Computed values

formula	space group	case	functional	remark	result	lab value
Fe7GaAl4	P-3m1	(10-10) slab, 10.5 Å slab	mBEEF	doubtful: it includes the strain energy of another functional's geometry	specific surface energy 2.19 J m-2	-
Hf2InC	R3m	(11-20) surface, 4.9 Å film	HSE12s	-	calculated bandgap energy 0.00 eV	bulk Hf2InC (211 MAX phase, P63/mmc): band gap = 0 eV (a metal, no gap)
CsKCd2Sb2	P-3m1	(11-20) slab, 7.2 Å slab	PBEsol+D3(BJ)	-	calculated min. direct gap 0.408 eV	-
LiSn2BiSe4	P2/m	Hf_{Bi} defect, 1 out of 4	rVV10	-	calculated gap between the highest occupied and lowest unoccupied levels 0.000 eV	-
Ir2S3	Pbcn	(010) surface, 12.0 Å film	PBEsol	-	IP 5.34 eV	-
AgTlO2	R-3m	(11-20) slab, 12.0 Å slab	MS-PBEl	-	near-Fermi-level density of states (DOS, window half-width ≈ 0.2 eV) 0.185 states/eV per atom	-
AgAl3	P4/nmm	(100) slab, 12.9 Å slab	HLE17	doubtful	near-Fermi-level density of states (DOS, window half-width ≈ 0.2 eV) 0.379 states/eV per atom	-
Ba2SrCaO4	P2/m	-	r2SCAN	-	a 6.422 angstrom; b lattice parameter 3.712 angstrom; c-axis length 6.491 angstrom	-
MnGa2S2Se2	P1	-	PBEsol+DMFT	-	largest persistent d-electron local moment in the paramagnet 4.798 μB; maximum equal-time d-shell moment 4.819 μB	-
AgInTiS3	-	(010) thin film, thickness t ≈ 8 Å (ordered-cell indices), Hg substitution at the outermost In sites	PBEsol	-	workfunction 4.99 eV	-
Fe5Al2	R-3m	neutral C_{i} defect, supercell of 28 atoms, under iron-rich conditions	PBEsol	-	energy of formation 1.03 eV	-
Ba4Mg3Ag	P4/mmm	(110) slab, 14.8 Å slab	MACE-MPA-0 (machine-learned potential)	-	specific surface energy 0.34 J m-2	-
Mg2LaPt2	I4/mmm	(100) surface, 10.2 Å film	r2SCAN+SOC	doubtful: it includes the strain energy of another functional's geometry	specific surface energy 1.14 J m-2	-
Nb4Co3Ni3Al2	Pm	-	r2SCAN	-	volumetric mass density 8.194 g/cm³; avg. NN distance rNN 2.480 angstrom; a 4.857 angstrom; b lattice parameter 7.647 angstrom; c-axis length 4.881 angstrom; β (conventional cell) 119.5 °	-
NbAu4	I4/m	-	r2SCAN-L	-	near-Fermi-level density of states (DOS, window half-width ≈ 0.2 eV) 0.920 states/eV per atom	-
TaSn2PtSe8	Pm	-	HSE06+D3(BJ)	-	near-Fermi-level density of states (DOS, window half-width ≈ 0.4 eV) 0.165 states/eV per atom	-
CoCu5Al4	C2/m	(010) slab, 4.0 Å slab	HSE06	-	magnetization M 0.17 μ_B/atom	-
Hf2ZrSnSe8	P2/m	-	r2SCAN+D3(BJ)	-	near-Fermi-level density of states (DOS, window half-width ≈ 0.4 eV) 0.145 states/eV per atom	-
Sr2YAg2	P4/mbm	-	PBEsol	-	near-Fermi-level density of states (DOS, window half-width ≈ 0.4 eV) 0.893 states/eV per atom	-
AgCdInSe3	Cm	Na substituting for Cd, 1 in 6	r2SCAN	-	substitutional energy -0.13 eV	-
Ta3WRu2	P4/mmm	-	PET-MAD-S 1.6 (machine-learned potential)	-	polycrystalline shear modulus in the Voigt-Reuss-Hill approximation 87.44 GPa; isotropic Young's modulus in the Voigt–Reuss–Hill (VRH) scheme 227.8 GPa; C11 299.4 GPa; C12 156.1 GPa; C13 127.9 GPa; C33 309.2 GPa	-
TaSn2	P6222	(11-20) surface, 8.9 Å film	PBEsol	-	workfunction 4.21 eV	-
2H-chromium disulfide	-	Bi_{Cr} defect, 1 out of 8	TASK	doubtful: the moment doesn't fit the electron count, so bands are partly filled on this k-mesh	net spin magnetization integrated over the cell 14.16 μB; largest local spin magnetic moment μ_spin 2.842 μB	-
Ta5Nb6Pd	Immm	-	PBEsol	-	formation energy per atom -0.06 eV/atom	-